First-principles data

We ran AM05 on tetragonal Sr2TiRuO6 (space group I4/m) and found that its D(E) averaged from about 0.2 eV below to about 0.2 eV above EF is 0.348 states/eV per atom, its spin polarization ratio near the Fermi energy is -26.89 % and its maximum spin magnetic moment on a single atom is 1.256 μB.
We ran LDA on hexagonal TbInAs (space group P-6m2) and found that its D(E) averaged from about 0.2 eV below to about 0.2 eV above EF is 2.421 states/eV per atom, its average band velocity magnitude at EF is 1.194 10⁵ m/s, its spin polarization ratio near the Fermi energy is -76.78 % and its maximum spin magnetic moment on a single atom is 6.524 μB.
When Al3Cu5 (space group P2/m) (on the lattice of Ni3Cu5) is calculated with LDA, the D(E) averaged from about 0.2 eV below to about 0.2 eV above EF is 0.212 states/eV per atom.
We ran r2SCAN on FePtAuNi (space group Pmmm) (remark: not the ground state) and found that its D(E) averaged from about 0.2 eV below to about 0.2 eV above EF is 0.651 states/eV per atom, its average band velocity magnitude at EF is 3.152 10⁵ m/s, its spin polarization ratio near the Fermi energy is -68.11 % and its maximum spin magnetic moment on a single atom is 3.436 μB.
When hexagonal ZrCl3 (space group P6_3/mcm) ((10-10)-plane biaxial strain: -3.6%, cell clamped out of plane) is calculated with PBE+D3(BJ) (remark: doubtful: the average over energy may be far from the value at the Fermi level itself, and can even change the other way), the D(E) averaged from about 0.2 eV below to about 0.2 eV above EF is 0.354 states/eV per atom.
We ran r2SCAN on rhombohedral ordered AlP0.75As0.25 (space group R-3m) and found that its D(E) averaged from about 0.2 eV below to about 0.2 eV above EF is 0.238 states/eV per atom.
We ran WC on an ultrathin sheet of TaMoSe3Te (ε_biax = +2% in plane) and found that its D(E) averaged from about 0.2 eV below to about 0.2 eV above EF is 0.527 states/eV per atom.
We ran WC on WTiCSi (space group R3m) and found that its D(E) averaged from about 0.2 eV below to about 0.2 eV above EF is 0.718 states/eV per atom and its average band velocity magnitude at EF is 3.797 10⁵ m/s.
When Hf2SeTe3 (space group P3m1) (on the lattice of Mo2SeTe3) is calculated with rVV10, the D(E) averaged from about 0.2 eV below to about 0.2 eV above EF is 0.806 states/eV per atom.
When orthorhombic Ba2Sn3 (space group Immm) is calculated with PBEsol, the D(E) averaged from about 0.2 eV below to about 0.2 eV above EF is 0.566 states/eV per atom.
When hexagonal Sn2GeO3 (space group P-6m2) is calculated with PBE, the D(E) averaged from about 0.2 eV below to about 0.2 eV above EF is 0.125 states/eV per atom.
We ran r2SCAN on cubic NiGe (space group P2_13) and found that its D(E) averaged from about 0.2 eV below to about 0.2 eV above EF is 0.353 states/eV per atom.
When rhombohedral Ni3SnPbS2 (space group R-3m) (+3% isotropic strain within the (0001) plane) is calculated with r2SCAN, the D(E) averaged from about 0.2 eV below to about 0.2 eV above EF is 0.493 states/eV per atom, the strain energy is 9.510 meV/atom and the average in-plane stress (tensile positive) is 2.906 GPa.
When tetragonal LaNi2BiSi (space group I4mm) (keeping the LaNi2SnSi lattice) is calculated with RPBE, the D(E) averaged from about 0.2 eV below to about 0.2 eV above EF is 0.551 states/eV per atom.
We ran PBE on monoclinic Te (space group C2/m) (remark: doubtful: it relaxed to a cell whose proportions differ from the given one's by over 8%) and found that its D(E) averaged from about 0.2 eV below to about 0.2 eV above EF is 0.449 states/eV per atom and its average band velocity magnitude at EF is 7.204 10⁵ m/s.
When monoclinic Ti3PdSi4 (space group Pm) is calculated with PBEsol+SOC, the D(E) averaged from about 0.2 eV below to about 0.2 eV above EF is 0.685 states/eV per atom.